Relaxed structures from a DFT study of the gas-phase ligand exchange ScCp2Cl + Zn(C2H5)2 → Sc(C2H5)Cp2 + Zn(C2H5)Cl

They can include metastable forms and fragments. Learned potentials proposed many of the starting structures.

A free molecule (12 C, 15 H and 1 Sc atoms, singlet), relaxed in ωB97X-D3(BJ):
28
pbc="F F F"
Sc -0.127 -0.042 -0.041
C -0.39 1.881 -1.062
H -0.473 1.916 -2.156
H -1.129 2.567 -0.625
C 1.025 2.192 -0.586
H 1.484 1.39 0.079
H 1.758 2.274 -1.402
H 1.108 3.09 0.046
C 0.133 0.22 2.398
H 1.123 0.4 2.819
C -0.462 -1.045 2.177
H -0.006 -2.013 2.385
C -1.749 -0.833 1.618
H -2.461 -1.61 1.334
C -1.952 0.567 1.508
H -2.835 1.059 1.099
C -0.791 1.216 1.985
H -0.628 2.293 2.01
C 0.015 -2.393 -0.76
H -0.554 -3.143 -0.209
C -0.448 -1.649 -1.872
H -1.433 -1.729 -2.334
C 0.593 -0.777 -2.283
H 0.551 -0.078 -3.116
C 1.694 -0.976 -1.415
H 2.653 -0.459 -1.469
C 1.335 -1.971 -0.467
H 1.966 -2.349 0.338

An intermediate (14 C, 1 Cl, 20 H, 1 Sc and 1 Zn atoms, singlet), relaxed in ωB97X-D3(BJ):
37
pbc="F F F"
Sc -0.547 -0.391 -0.717
C 0.542 0.138 -2.851
H -0.089 0.309 -3.722
C 1.046 -1.12 -2.418
H 0.878 -2.082 -2.903
C 1.84 -0.898 -1.269
H 2.363 -1.661 -0.694
C 1.79 0.479 -0.96
H 2.346 0.979 -0.164
C 0.982 1.121 -1.942
H 0.759 2.188 -1.991
C -2.836 -1.08 -0.109
H -3.049 -1.281 0.94
C -2.346 -2.024 -1.049
H -2.118 -3.07 -0.84
C -2.171 -1.362 -2.284
H -1.803 -1.813 -3.205
C -2.539 -0.002 -2.109
H -2.525 0.773 -2.876
C -2.972 0.161 -0.77
H -3.333 1.087 -0.323
Cl 0.062 -1.922 1.163
Zn 0.818 0.284 1.696
C 2.392 0.356 2.876
H 2.071 0.146 3.912
H 2.814 1.377 2.898
C 3.471 -0.653 2.456
H 3.076 -1.683 2.439
H 3.856 -0.446 1.442
H 4.345 -0.65 3.133
C -0.588 1.548 0.874
H -1.047 1.659 -0.133
H 0.092 2.42 0.884
C -1.683 1.742 1.934
H -2.353 0.871 1.996
H -2.307 2.634 1.75
H -1.24 1.867 2.937

An intermediate (14 C, 1 Cl, 20 H, 1 Sc and 1 Zn atoms, singlet), relaxed in ωB97X-D3(BJ):
37
pbc="F F F"
Sc -0.331 0.505 0.921
C -0.572 -1.428 2.391
H -1.353 -1.412 3.151
C 0.764 -0.965 2.55
H 1.184 -0.52 3.451
C 1.443 -1.164 1.331
H 2.482 -0.905 1.126
C 0.535 -1.774 0.418
H 0.772 -2.112 -0.594
C -0.697 -1.953 1.084
H -1.601 -2.377 0.648
C 0.38 2.203 2.551
H 1.327 2.086 3.079
C 0.186 2.904 1.334
H 0.962 3.405 0.755
C -1.18 2.821 0.99
H -1.644 3.224 0.09
C -1.845 2.094 2.013
H -2.906 1.843 2.029
C -0.885 1.72 2.978
H -1.078 1.15 3.887
Cl -2.298 0.2 -0.601
Zn -0.314 -0.147 -1.867
C 1.176 1.02 -1.045
H 1.491 1.226 0.001
H 1.01 2.032 -1.455
C 2.414 0.397 -1.721
H 2.611 -0.625 -1.357
H 2.282 0.32 -2.812
H 3.329 0.989 -1.546
C -0.508 -1.347 -3.416
H 0.48 -1.751 -3.703
H -0.847 -0.759 -4.289
C -1.493 -2.495 -3.152
H -1.163 -3.134 -2.314
H -1.62 -3.158 -4.027
H -2.492 -2.115 -2.881
